Simulation summary

r2SCAN+rVV10//rev-vdW-DF2 predicts that RhCl(PF3)2* dissociation into RhCl(PF3)* and PF3* on Rh(211) with 7.3 preadsorbed CO per nm² (cell cross-section 1.78 nm^2) (remark: the same calculation in rev-vdW-DF2 missed its lab check on clean surfaces' barriers; it may split as it lands; the slab's lower magnetic state isn't used) has a forward activation barrier from the adsorbed reactant of 0.08 eV.
RPBE//rev-vdW-DF2 predicts that the reaction Ru(cymene)(chd)* → Ru(cyclo[C(CH(CH3)2)CHCHC(CH2)CHCH])(chd)* + H* on Ru(0001) precovered with 5.0 O per nm² (1.59 nm² cell, chd: 1,3-cyclohexadiene, cymene: p-cymene) (remark: the reactant is unbound in this method, so this means little) has a forward activation barrier from the adsorbed reactant of 1.34 eV.